Computed values

r2SCAN predicts that trigonal RbK₃(TeO₃)₂ (space group P3̄) has a 4p orbital population per Rb atom (occupied states) of 6.0, an occupied Rb 4p band center relative to the valence band maximum of -9.16 eV, a 3p orbital population per K atom (occupied states) of 6.0, an occupied K 3p band center relative to the valence band maximum of -11.68 eV, a 5s orbital population per Te atom (occupied states) of 1.2 and an occupied Te 5s band center relative to the valence band maximum of -7.93 eV.
r2SCAN gives monoclinic Ag$_2$Zn$_7$Ga$_2$ (space group C2/m) a 4d orbital population per Ag atom (occupied states) of 9.8, an occupied Ag 4d band center relative to the Fermi level of -5.80 eV, a 3d orbital population per Zn atom (occupied states) of 10, an occupied Zn 3d band center relative to the Fermi level of -7.93 eV, a 4s orbital population per Ga atom (occupied states) of 1.6 and an occupied Ga 4s band center relative to the Fermi level of -6.68 eV.